formula	space group	case	functional	remark	result
ZnNiBe6(11-20) slab	R-3m	slab thickness = 9.2 Å	PBEsol	-	surface energy 1.88 J/m²
CoCaAsO4F	C2/c	neutral Ca vacancy, relative to the pure elements, supercell of 32 atoms	HSE06	doubtful: it includes the strain energy of another functional's geometry	formation energy 9.24 eV
Fe3TiC	Pm-3m	substitutional W on the Ti site, 1/8 substitution	PBEsol	-	substitution energy 1.40 eV
BiN9	P-1	substitutional O on the N site (site 1 of 9), 1/36 substitution	r²SCAN+D3(BJ)-ATM	-	substitution energy -0.19 eV
ZnCo4(110) slab	I4/m	slab thickness = 11.8 Å	r2SCAN	-	net magnetic moment 1.44 μB per atom
ZrOHBr	R3m	-	HSE06+D3	-	mean electron effective mass 0.88 electron masses
Ga2Zn3CdAg2S8	P1	substitutional Ti on the Ga site (site 2 of 2), 1/4 substitution	HSE06	-	theoretical widest gap near the Fermi level 1.992 eV; theoretical gap between filled and empty levels 1.992 eV; net spin moment of the cell 1 μB; largest spin moment on one atom 0.831 μB
Sn2CaTe3(11-20) slab	P-3m1	slab thickness = 4.5 Å	PBEsol	-	ionization potential 4.91 eV
In2PdCa(001) slab	Cmcm	slab thickness = 11.6 Å	vdW-DF2	-	work function 4.02 eV
In4BiTe3	I4/mmm	-	r2SCAN	-	lattice constant a 6.232 Å; lattice constant c 12.47 Å
La3Ba5S8	R-3m	substitutional Se on the S site (next to 4 Ba and 2 La), 1/16 substitution	HSE06	-	substitution energy 0.22 eV
delafossite CuInO2	R-3m	Mn substituting for Cu, 1 in 7	mBJ	doubtful: the moment doesn't fit the electron count, so bands are partly filled on this k-mesh	net spin moment of the cell 4.519 μB; largest spin moment on one atom 4.104 μB
InZnAsSe(11-20) slab	R3m	slab thickness = 4.2 Å	HISS	-	electron affinity 3.22 eV
GeSi3C3Sn	P3m1	neutral Sn vacancy (site 1 of 2), supercell of 48 atoms	PBEsol	doubtful: the cell isn't fully relaxed	density of states within about 0.4 eV of the Fermi level 0.178 states/eV per atom
Sb4AsPTeS3	Cm	-	LDA	doubtful: the gap is so narrow that the bands may be crossed or inverted	theoretical band gap 0.14 eV
AlNiPt2Co2	-	thin (010)-oriented layer, ≈7-Å-thick layer with the outermost Al substituted by Cu, indices in the ordered crystal's lattice basis	r2SCAN	-	density of states within about 0.2 eV of the Fermi level 0.728 states/eV per atom; spin polarisation near the Fermi level -56.78 %; largest spin moment on one atom 2.143 μB
BiSn2Ga2(101) slab	I4/mmm	slab thickness = 11.2 Å	WC	-	work function 4.15 eV
copper(I) oxide(311) slab	Pn-3m	slab thickness = 6.4 Å	HISS	doubtful: it includes the strain energy of another functional's geometry	surface energy 1.09 J/m²
YPd5Sn	P4/mmm	-	PBEsol	-	density of states within about 0.4 eV of the Fermi level 0.224 states/eV per atom; shear modulus (Hill average) 51.60 GPa; Young's modulus (Hill average) 138.2 GPa; elastic constant C11 186.4 GPa; elastic constant C12 119.7 GPa; elastic constant C13 121.3 GPa
GaIn3Co8Fe4	Pm-3m	-	LDA	-	net magnetic moment 1.26 μB per atom
stannite Cu2CdSiTe4	I-42m	-	HSE06	-	theoretical widest gap near the Fermi level 1.234 eV; theoretical gap between filled and empty levels 1.234 eV
InRuZrSc	P4mm	-	OFR2	doubtful: it includes the strain energy of another functional's geometry	formation energy -0.55 eV per atom
VBaAsO6(11-20) slab	P312	slab thickness = 7.5 Å	SCAN	doubtful: it includes the strain energy of another functional's geometry	surface energy 0.63 J/m²
TlRbS	C2/m	-	PBEsol	-	theoretical band gap 1.37 eV